First-principles data

compound	case	method	remark	result
Cl-decorated V_O near the interface between the (100) face of orthorhombic HfO2 and amorphous SiO2	in orthorhombic HfO2, 0.7 Å from interface 1	r2SCAN meta-GGA	one site in one model; not checked against measurements	binding energy (positive if bound) relative to a free Cl atom (charge +1 before and after) 3.49 eV; binding energy (positive if bound) relative to a free Cl atom (charge 0 before and after) 2.89 eV; binding energy (positive if bound) relative to a free Cl atom (Fermi level at the CBM of orthorhombic HfO2) 3.13 eV
SiO2 on Si(110)	Si dangling bond (backed by three Si, a centre of the Pb family) with added Cl near the interface, 0.8 Å into the Si from interface 2	HSE06 hybrid DFT	one site in one model; the site was built around H, so may be tight; a lower structure may be missing; not checked against measurements	binding energy (positive if bound) relative to a free Cl atom (charge 0 before and after) 2.91 eV; binding energy (positive if bound) relative to a free Cl atom (Fermi level at the VBM of Si) 2.74 eV; binding energy (positive if bound) relative to a free Cl atom (Fermi level at mid-gap of Si) 2.91 eV; binding energy (positive if bound) relative to a free Cl atom (Fermi level at the CBM of Si) 2.91 eV
N vacancy with added Cl near the Al2O3/Al0.25Ga0.75N(0001) interface	in the Al0.25Ga0.75N, 1.5 Å away from interface 1 with Al2O3, gallium face (0001)	r2SCAN meta-GGA	one site in one model; the defect moves or rebonds away from this site; not checked against measurements	binding energy (positive if bound) relative to a free Cl atom (charge +2 before and after) 2.35 eV; binding energy (positive if bound) relative to a free Cl atom (charge +1 before and after) 0.57 eV; binding energy (positive if bound) relative to a free Cl atom (Fermi level at mid-gap of Al0.25Ga0.75N) 1.93 eV; binding energy (positive if bound) relative to a free Cl atom (Fermi level at the CBM of Al0.25Ga0.75N) 0.74 eV
Si2N2O on Si(001)	Si dangling bond (backed by three Si, a centre of the Pb family) with added Cl near the interface, 0.9 Å into the Si from interface 1	HISS	one site in one model; the site was built around H, so may be tight; a lower structure may be missing; not checked against measurements	binding energy (positive if bound) relative to a free Cl atom (charge 0 before and after) 2.74 eV; binding energy (positive if bound) relative to a free Cl atom (Fermi level at the VBM of Si) 2.55 eV; binding energy (positive if bound) relative to a free Cl atom (Fermi level at mid-gap of Si) 2.74 eV; binding energy (positive if bound) relative to a free Cl atom (Fermi level at the CBM of Si) 2.73 eV